Computed values

Calculations on a shorted capacitor of wurtzite Ga0.67Sc0.33N (0001) between Cu(111) electrodes (8 cation planes thick, ordered alloy with zigzag chains of the rarer cation, fcc Cu strained to fit the film, abrupt single-domain model, planes counted from the interface that the polarization points away from) with r2SCAN+rVV10 (remark: not checked against measurements) yield an out-of-plane polar cation–anion displacement in cation layer 1 of 0.60 Å, an out-of-plane polar cation–anion displacement in cation layer 2 of 0.58 Å, an out-of-plane polar cation–anion displacement in cation layer 3 of 0.58 Å, an out-of-plane polar cation–anion displacement in cation layer 4 of 0.58 Å, an out-of-plane polar cation–anion displacement in cation layer 5 of 0.58 Å and an out-of-plane polar cation–anion displacement in cation layer 6 of 0.58 Å.

Calculations on a shorted capacitor of tetragonal (P4mm) BaTiO3 (001) between Pt(001) electrodes (17 cation planes thick, ending in BaO, fcc Pt strained to fit the film, abrupt single-domain model, with Sr in place of all the outermost cations at its top interface, polarized away from the top interface, planes counted from the interface that the polarization points away from) with r2SCAN+rVV10 (remark: not checked against measurements) yield an out-of-plane polar cation–anion displacement in cation layer 1 of 0.38 Å, an out-of-plane polar cation–anion displacement in cation layer 2 of 0.11 Å, an out-of-plane polar cation–anion displacement in cation layer 3 of 0.17 Å, an out-of-plane polar cation–anion displacement in cation layer 4 of 0.15 Å, an out-of-plane polar cation–anion displacement in cation layer 5 of 0.14 Å and an out-of-plane polar cation–anion displacement in cation layer 6 of 0.15 Å.

With r2SCAN+rVV10, we obtain for ferroelectric orthorhombic (Pca2_1) Hf0.5Zr0.5O2(111) sandwiched between short-circuited Ir(111) electrodes (6 cation planes thick, ordered alloy, fcc Ir strained to fit the film, abrupt single-domain model, polarization counted from cubic fluorite, polarized from bottom to top, with one O vacancy just under cation plane 3 from the bottom (by its place in the cubic fluorite), on a site that is threefold in the bulk, one per 45 Å², neutral cell, planes counted from the interface that the polarization points away from) (remark: not checked against measurements) an out-of-plane polar cation–anion displacement in cation layer 1 of -0.08 Å, an out-of-plane polar cation–anion displacement in cation layer 2 of -0.05 Å, an out-of-plane polar cation–anion displacement in cation layer 3 of 0.21 Å, an out-of-plane polar cation–anion displacement in cation layer 4 of 0.23 Å, an out-of-plane polar cation–anion displacement in cation layer 5 of 0.23 Å and an out-of-plane polar cation–anion displacement in cation layer 6 of 0.31 Å.

With r2SCAN+rVV10, we obtain for a shorted capacitor of polar (Pca21) HfO2 (111) between Ru(0001) electrodes (6 cation planes thick, hcp Ru strained to fit the film, abrupt single-domain model, polarization counted from cubic fluorite, polarized from bottom to top, with one O vacancy just above cation plane 5 from the bottom (by its place in the cubic fluorite), on a site that is fourfold in the bulk, one per 45 Å², neutral cell, planes counted from the interface that the polarization points away from) (remark: not checked against measurements) an out-of-plane polar cation–anion displacement in cation layer 1 of 0.12 Å, an out-of-plane polar cation–anion displacement in cation layer 2 of 0.15 Å, an out-of-plane polar cation–anion displacement in cation layer 3 of 0.14 Å, an out-of-plane polar cation–anion displacement in cation layer 4 of 0.16 Å, an out-of-plane polar cation–anion displacement in cation layer 5 of 0.15 Å and an out-of-plane polar cation–anion displacement in cation layer 6 of 0.47 Å.

With r2SCAN+rVV10, we obtain for a short-circuited RuAl/PbTiO3/RuAl (001) heterostructure with Ru-terminated RuAl and with PbTiO3 in the tetragonal P4mm phase (thickness 16 cation planes, TiO2 at the lower interface and PbO at the upper, CsCl-type RuAl electrodes at the film's in-plane lattice constant, abrupt interfaces, one domain, P↑ pointing at the top interface, planes counted from the bottom, the interface P points away from) (remark: not checked against measurements; the electrode is strained by up to 8.0%) an out-of-plane polar cation–anion displacement in cation layer 1 of 0.34 Å, an out-of-plane polar cation–anion displacement in cation layer 2 of 0.44 Å, an out-of-plane polar cation–anion displacement in cation layer 3 of 0.33 Å, an out-of-plane polar cation–anion displacement in cation layer 4 of 0.46 Å, an out-of-plane polar cation–anion displacement in cation layer 5 of 0.33 Å and an out-of-plane polar cation–anion displacement in cation layer 6 of 0.46 Å.

With r2SCAN+rVV10, we obtain for a shorted capacitor of wurtzite Al0.67Sc0.33N (0001) between Ti-ended TiN(111) electrodes (8 cation planes thick, ordered alloy with zigzag chains of the rarer cation, rock-salt TiN strained to fit the film, abrupt single-domain model, polarized from bottom to top, with one N vacancy in the outermost layer at the bottom interface, one per 55 Å², neutral cell, planes counted from the interface that the polarization points away from) (remark: not checked against measurements; the electrode is strained by up to 5.6%) an out-of-plane polar cation–anion displacement in cation layer 1 of 0.65 Å, an out-of-plane polar cation–anion displacement in cation layer 2 of 0.54 Å, an out-of-plane polar cation–anion displacement in cation layer 3 of 0.53 Å, an out-of-plane polar cation–anion displacement in cation layer 4 of 0.54 Å, an out-of-plane polar cation–anion displacement in cation layer 5 of 0.54 Å and an out-of-plane polar cation–anion displacement in cation layer 6 of 0.54 Å.

With r2SCAN+rVV10, we obtain for a short-circuited Co(0001)/wurtzite ZnO(0001)/Co(0001) capacitor (8 cation planes thick, hcp Co strained to fit the film, abrupt single-domain model, planes counted from the interface that the polarization points away from) (remark: not checked against measurements; an electrode reconstructed) an out-of-plane polar cation–anion displacement in cation layer 1 of 0.66 Å, an out-of-plane polar cation–anion displacement in cation layer 2 of 0.65 Å, an out-of-plane polar cation–anion displacement in cation layer 3 of 0.65 Å, an out-of-plane polar cation–anion displacement in cation layer 4 of 0.65 Å, an out-of-plane polar cation–anion displacement in cation layer 5 of 0.65 Å and an out-of-plane polar cation–anion displacement in cation layer 6 of 0.64 Å.

Calculations on a shorted capacitor of wurtzite Al0.67Sc0.33N (0001) on Pt(111) and under Ti(0001) (8 cation planes thick, ordered alloy with zigzag chains of the rarer cation, fcc Pt and hcp Ti strained to fit the film, single domain, polarized away from the top interface, planes counted from the interface that the polarization points away from) with r2SCAN+rVV10 (remark: not checked against measurements; an electrode reconstructed; an interface reacted) yield an out-of-plane polar cation–anion displacement in cation layer 1 of 2.45 Å, an out-of-plane polar cation–anion displacement in cation layer 2 of 0.53 Å, an out-of-plane polar cation–anion displacement in cation layer 3 of 0.55 Å, an out-of-plane polar cation–anion displacement in cation layer 4 of 0.54 Å, an out-of-plane polar cation–anion displacement in cation layer 5 of 0.54 Å and an out-of-plane polar cation–anion displacement in cation layer 6 of 0.54 Å.